Computed values

compound & system & theory & remark & result \\
\hline
α-aluminum(III) oxide & Gd-for-Al substitution (Gd_Al) & DD-RSH-CAM & the carriers may be the host's own; a charge may not be stable & most positive stable charge state 2 e \\
two-atom system of uncharged Cl and Tc in free space & lowest electronic state found, head-on collision, vs. center-of-mass energy & scalar-relativistic Hartree-Fock & not checked against measurements & turning-point distance for a collision energy of 1000 eV 0.552 Å; turning-point distance for a collision energy of 3000 eV 0.3772 Å \\